First-principles data

At the HISS level, Zn-for-Si substitution near the interface of a-SiO2 capping a-InGaZnO4 (model 2) (at a depth of 5.7 Å in amorphous SiO2 from interface 2, 4-fold coordinated by O) (remark: one site in one model; the same calculation in HSE06 missed its lab check) shows a -1/-2 trap level above the valence band edge of amorphous InGaZnO4 of 2.39 eV.
According to DFT (r2SCAN), an O vacancy with added S near the interface of amorphous HfO2 on amorphous InGaZnO4 (0.8 Å into the amorphous InGaZnO4 from interface 1) (remark: one site in one model; the glass itself may hold the carrier; the passivant doesn't stay bonded at the defect; includes a wider rearrangement of the stack; an unsure charge correction; the same calculation in HSE06 missed its lab check) has a +6/+4 trap level above the valence band edge of amorphous InGaZnO4 of 0.72 eV.
At the hybrid DFT (HSE06) level, O-site N near the a-Al2O3/a-InGaZnO4 interface (mixed In/Zn coordination (2 In, 2 Zn), 1.8 Å inside a-InGaZnO4 from interface 2) (remark: one site in one model; one charge is only metastable; the glass itself may hold the carrier; includes a wider rearrangement of the stack; not converged with the cell's size; an unsure charge correction; this method missed its lab check) shows a +4/+3 trap level above the valence band edge of amorphous InGaZnO4 of 2.70 eV, a CTL (+4/+3) depth below the a-InGaZnO4 CBM of -0.08 eV, a +4/+3 trap level above the valence band edge of amorphous Al2O3 of 2.59 eV, a CTL (+4/+3) depth below the a-Al2O3 CBM of 2.85 eV, a +3/+2 trap level above the valence band edge of amorphous InGaZnO4 of 3.21 eV and a CTL (+3/+2) depth below the a-InGaZnO4 CBM of -0.58 eV.